| Compound | Case | Method | W-N bond distance (bond to the leaving group) [angstrom] | Magnitude of the unstable-mode frequency [cm⁻¹] | Bond-forming W–Cl distance [angstrom] | Angle between the incoming and leaving groups at the reaction center [°] |
|---|---|---|---|---|---|---|
| the first transition state in the aqueous cleavage of the W-N bond of WO2(OH)-NHWO2OH (a cluster model of the oxidised surface of a nitride of W) by HCl | 3 further explicit waters, etchant at 1 mol/L, its parts already together, a path on which the metal first binds the new group; at this point: W-Cl forms | B3LYP-D4/C-PCM | 2.163 | 55 | 3.537 | 66 |